PBE0@PBE run on cubic ZrO2 finished: theoretical energy gap = 6.03 eV [measured: band gap 5.8 eV (cubic fluorite, indirect)]
GGA-PBEsol run on tetragonal Ti2CaSrO6 [I-42m, No. 121] finished: lowest ω_opt(Γ) (< 0 if imaginary) = -87.78 1/cm, direction-averaged optical dielectric constant = 6.318, static refractive index n(0) averaged over directions = 2.514, ne − no = 0.015
vdW-DF run on cubic TaKO3 finished: bulk modulus B0 = 176 GPa [measured: bulk modulus 230 GPa]
r²SCAN run on CsCl-type CdCa finished: volume per atom = 27.8 A^3/atom
GGA-PBE run on cubic NiCo2Ta3B [Fd-3m, No. 227] finished: heat of formation = -0.27 eV atom⁻¹
GGA-PBE run on orthorhombic TiHfO4 [Pnc2, No. 30], under biaxial strain of +1.2% in the (001) plane finished: a = 5.137 Å, length of lattice vector b = 4.846 Å, unit cell dimension c = 5.662 Å, D_calc = 6.841 g/cm^3, mean nearest-neighbour distance = 1.936 Å, d_min(O–first shell) = 1.871 Å [measured: unstrained TiHfO4 (Pbcn): density 7.21 g/cm³]
PET-MAD-S 1.6 (machine-learned potential) run on tetragonal AlGaIn2P4 [I-4, No. 82], under biaxial strain of +2% in the (100) plane finished: strain energy per atom = 5.875 meV per atom, average in-plane stress (σxx + σyy)/2 (tensile > 0) = 1.971 GPa
GGA-PBE run on tetragonal Ni5PdFeMn [P4/mmm, No. 123] (remark: doubtful) finished: average DOS within approximately ±0.2 eV of the Fermi level = 0.624 states/eV per atom, spin polarization near EF = -41.05 %